Calculations on the dissociation of adsorbed Rh(CH2CHCHCH2) into adsorbed Rh(CH2CHCCH2) and H on Rh(211) with rev-vdW-DF2 (remark: this method missed its lab check) yield an activation energy from the adsorbed reactant of 0.79 eV. Calculations on the dissociation of adsorbed Ta(NH2)F2 to adsorbed TaF2 and NH2 on N-terminated ε-TaN(10-11) with optB88-vdW//rev-vdW-DF2 (remark: the same calculation in rev-vdW-DF2 missed its lab check) yield an activation energy from the adsorbed reactant of 0.56 eV. Calculations on the surface reaction CH2NCH_ads → CH2NC_ads + H_ads on NiSi(010) terminated by both Ni and Si atoms (axis convention b < a < c) with RPBE//rev-vdW-DF2 yield an activation energy from the adsorbed reactant of 1.24 eV. With RPBE//rev-vdW-DF2, we obtain for the dissociation of adsorbed WOF2 into adsorbed WF2 and O on W(110) (remark: the barrier may be too low, as DFT didn't follow the whole path) an activation energy from the adsorbed reactant of 0.48 eV and an E_a,app (from the gas-phase reactant) of -3.14 eV. Calculations on the reaction RuO4* → RuO3* + O* on Al-terminated RuAl(100) precovered with 4.7 C2H5 per nm² (periodic surface cell of 1.07 square nanometres) with RPBE//rev-vdW-DF2 (remark: the layer rearranges into a higher form than its reference, and a lower one may exist; only an estimate, as no saddle converged) yield an activation energy from the adsorbed reactant of 0.06 eV, an E_a,app (from the gas-phase reactant) of -3.51 eV and an E_TS(covered) − E_TS(clean), both relative to the gas phase of 2.01 eV. With r²SCAN+rVV10//rev-vdW-DF2, we obtain for the reaction Ti(CH3CH(CH3)O)2N* → Ti(CH3CH(CH3)O)2* + N* on N/Ti-terminated TiN(100) (remark: the same calculation in rev-vdW-DF2 missed its lab check) an activation energy from the adsorbed reactant of 2.90 eV. Calculations on the bond-breaking step MoCl5* → MoCl4* + chlorine adatom on molybdenum (110) with a preadsorbed NH density of 10.7 nm⁻² (periodic surface cell of 1.12 square nanometres) with RPBE//rev-vdW-DF2 (remark: the layer rearranges into a higher form than its reference, and a lower one may exist; an adsorbed state may be short-lived; the barrier may be too high, as the path starts above the reactants' lowest state) yield an activation energy from the adsorbed reactant of 1.93 eV. Calculations on the elementary step CH3C(C)CH* + * → CH3CC* + CH* on Al-terminated Al3Ti(110) with r²SCAN+rVV10//rev-vdW-DF2 (remark: the same calculation in rev-vdW-DF2 missed its lab check) yield an activation energy from the adsorbed reactant of 1.45 eV.